DFT results

According to r2SCAN+SOC + Boltzmann transport with a constant relaxation time, Ge₆Lu₄Ru₇ (#229) (DFT-r2SCAN optimised crystal structure) (remark: the same calculation in r2SCAN missed its lab check on Hall coefficients for a constant mean free path; the mean Hall coefficient's sign depends on the scattering that is assumed) has a low-field ordinary Hall constant at 295 K (positive if hole-like) of -10.6 ×10⁻¹⁰ m³/C.

At the r2SCAN + Boltzmann transport with electron-phonon scattering level, ScAg2 (I4/mmm) (remark: this method missed its lab check on Hall coefficients for a constant mean free path) shows an ordinary RH at 295 K (H ∥ a, low-field limit, negative if electron-like) of -2.54 ×10⁻¹⁰ m³/C, a low-field ordinary Hall coefficient RH at 295 K for B ∥ c of 1.75 ×10⁻¹⁰ m³/C, an ordinary Hall coefficient R0 in the weak-field limit at 295 K, averaged over directions (negative for electron-like carriers) of -1.11 ×10⁻¹⁰ m³/C and a phonon-limited Hall mobility at 295 K from direction-averaged transport coefficients of 12 cm² V⁻¹ s⁻¹.